Simulation summary

According to RPBE, the Σ5 (210)[001] symmetric tilt grain boundary in CsCl-type NiAl containing interstitial F (areal solute density 1/0.73 nm⁻²) (remark: not checked against measurements) has a most negative segregation energy from an interstitial site in bulk NiAl (negative if segregation is favoured) of -1.90 eV.
At the RPBE level, interstitial fluorine at the commensurate Ru(0001)/NiAl(110) interface (1 solute per 0.93 nm², 8:15 surface unit cell match, twist angle 30°, Ru strain -0.2% and -2.2%) (remark: not checked against measurements; an idealized interface, with no sites tried inside the Ru) shows a most negative segregation energy from an interstitial site in bulk NiAl (negative if segregation is favoured) of -0.79 eV.